First-principles data

PET-OMat-S (machine-learned potential) run on SnSSe, 2D form, +2.25% uniaxial strain in its plane, at right angles to a shortest lattice vector finished: strain energy = 3.541 meV atom⁻¹, σ2D (uniaxial, tensile positive) = 1.200 N/m
PBEsol run on ordered Na0.5Li0.5S [P3m1], +1.5% biaxial strain in the (0001) plane finished: strain energy = 2.015 meV atom⁻¹, average in-plane stress (σxx + σyy)/2 (tensile > 0) = 1.203 GPa
PET-MAD-S 1.6 (machine-learned potential) run on NiSb2 [Pnnm], +1.6% biaxial strain in the (010) plane, other dimensions held finished: strain energy = 6.367 meV atom⁻¹, average in-plane stress (σxx + σyy)/2 (tensile > 0) = 2.925 GPa
vdW-DF-cx run on Li2TaO2 [P-3m1], +3% shear strain between [010] and [100] finished: strain energy = 0.947 meV atom⁻¹, shear stress = 1.334 GPa
PBEsol run on Tl3Br2I [P-6m2], +0.5% uniaxial strain along [0001] finished: strain energy = 0.011 meV atom⁻¹, uniaxial tensile stress (negative in compression) = 0.097 GPa
PBEsol run on wurtzite indium(III) phosphide, +1.2% uniaxial strain along [0001] finished: strain energy = 1.281 meV atom⁻¹, uniaxial tensile stress (negative in compression) = 1.378 GPa
PBE run on Na3As-type trisodium antimonide, +0.8% biaxial strain in the (0001) plane finished: strain energy = 0.699 meV atom⁻¹, average in-plane stress (σxx + σyy)/2 (tensile > 0) = 0.462 GPa
MACE-MPA-0 (machine-learned potential) run on beta-YDS, +0.8% uniaxial strain along [001] finished: strain energy = 0.310 meV atom⁻¹, uniaxial tensile stress (negative in compression) = 0.919 GPa
GFN1-xTB (tight binding) run on Ga4Al2SbPAs4 [C2], -1% biaxial strain in the (001) plane finished: strain energy = 1.258 meV atom⁻¹, average in-plane stress (σxx + σyy)/2 (tensile > 0) = -0.866 GPa
PBEsol run on Y2ScInN4 [C2/m], -1.2% uniaxial strain along [001] finished: strain energy = 1.593 meV atom⁻¹, uniaxial tensile stress (negative in compression) = -3.283 GPa
rSCAN run on LiGaGe [P6_3mc], -1% biaxial strain in the (0001) plane finished: strain energy = 1.908 meV atom⁻¹, average in-plane stress (σxx + σyy)/2 (tensile > 0) = -1.827 GPa
PBEsol+D3(BJ) run on lutetium trifluoride [P-3m1], +1.5% shear strain between [1-100] and [11-20] finished: strain energy = 0.563 meV atom⁻¹, shear stress = 0.903 GPa
PET-OMat-S (machine-learned potential) run on LiCaN [Pnma], +2% biaxial strain in the (001) plane finished: strain energy = 4.812 meV atom⁻¹, average in-plane stress (σxx + σyy)/2 (tensile > 0) = 2.640 GPa
MACE-MPA-0+D3(BJ) (machine-learned potential) run on In4AlN5 [C2/m], -1% biaxial strain in the (001) plane finished: strain energy = 2.806 meV atom⁻¹, average in-plane stress (σxx + σyy)/2 (tensile > 0) = -3.865 GPa
MEAM (force field) run on titanium monoaluminide [P4/nmm], -1% uniaxial strain along [100] finished: strain energy = 0.749 meV atom⁻¹, uniaxial tensile stress (negative in compression) = -1.442 GPa
MACE-MPA-0+D3(BJ) (machine-learned potential) run on ordered Mo0.5W0.5S2 [C2/m], +1% biaxial strain in the (100) plane finished: strain energy = 3.707 meV atom⁻¹, average in-plane stress (σxx + σyy)/2 (tensile > 0) = 3.233 GPa
SevenNet-l3i5+D3(BJ) (machine-learned potential) run on Al3P2As [P3m1], +1% uniaxial strain along [0001] finished: strain energy = 0.862 meV atom⁻¹, uniaxial tensile stress (negative in compression) = 1.320 GPa
GFN1-xTB (tight binding) run on ordered AlP0.5As0.5 [R3m], -3% uniaxial strain along [0001] finished: strain energy = 6.796 meV atom⁻¹, uniaxial tensile stress (negative in compression) = -3.356 GPa
PBE run on o-hafnium dioxide [Pca2_1], -1.6% uniaxial strain along [010] finished: strain energy = 3.041 meV atom⁻¹, uniaxial tensile stress (negative in compression) = -5.094 GPa
PBE run on chalcopyrite copper gallium selenide, +1.5% biaxial strain in the (001) plane finished: strain energy = 2.370 meV atom⁻¹, average in-plane stress (σxx + σyy)/2 (tensile > 0) = 1.111 GPa
SevenNet-0 (machine-learned potential) run on cubic tungstic oxide, -0.75% biaxial strain in the (110) plane finished: strain energy = 2.065 meV atom⁻¹, average in-plane stress (σxx + σyy)/2 (tensile > 0) = -3.101 GPa
PET-MAD-S 1.6 (machine-learned potential) run on FeNiB2 [Pmn21], -1.2% biaxial strain in the (001) plane finished: strain energy = 3.157 meV atom⁻¹, average in-plane stress (σxx + σyy)/2 (tensile > 0) = -5.479 GPa
MEAM (force field) run on CoCu [P-6m2], +1.6% uniaxial strain along [11-20], other dimensions held finished: strain energy = 2.575 meV atom⁻¹, uniaxial tensile stress (negative in compression) = 4.349 GPa
CHGNet 0.3.0 (machine-learned potential) run on Al4NbRu5 [P4/m], +4.5% shear strain between [110] and [001] finished: strain energy = 4.016 meV atom⁻¹, shear stress = 2.090 GPa
PBE run on carbon [Fd-3m], +4.5% uniaxial strain along [001] finished: strain energy = 35.53 meV atom⁻¹, uniaxial tensile stress (negative in compression) = 44.37 GPa
PET-OMat-S (machine-learned potential) run on ordered Zr0.25Ti0.75O2 [C222], -2.4% uniaxial strain along [001], other dimensions held finished: strain energy = 6.317 meV atom⁻¹, uniaxial tensile stress (negative in compression) = -6.940 GPa
PBEsol run on AgIn [Pm], +1.6% biaxial strain in the (001) plane, other dimensions held finished: strain energy = 4.851 meV atom⁻¹, average in-plane stress (σxx + σyy)/2 (tensile > 0) = 2.328 GPa
PET-OMAD-S (machine-learned potential) run on Pt3NiAl4 [R3], -0.5% biaxial strain in the (0001) plane finished: strain energy = 0.623 meV atom⁻¹, average in-plane stress (σxx + σyy)/2 (tensile > 0) = -1.444 GPa
rigid-ion Morse (force field) run on cubic strontium titanium oxide, -1.2% uniaxial strain along [111] finished: strain energy = 1.665 meV atom⁻¹, uniaxial tensile stress (negative in compression) = -3.690 GPa
PBEsol run on Zn4ZrSb2As2 [P4/mmm], -1.5% biaxial strain in the (001) plane (remark: doubtful) finished: strain energy = 4.188 meV atom⁻¹
PET-OMat-S (machine-learned potential) run on ordered Pb3WO5Br1.5Cl0.5 [Amm2], +2% uniaxial strain along [001] finished: strain energy = 0.727 meV atom⁻¹, uniaxial tensile stress (negative in compression) = 0.560 GPa
revPBE+D3 run on indium sulphide [R-3c], +2.4% biaxial strain in the (0001) plane finished: strain energy = 10.41 meV atom⁻¹, average in-plane stress (σxx + σyy)/2 (tensile > 0) = 3.109 GPa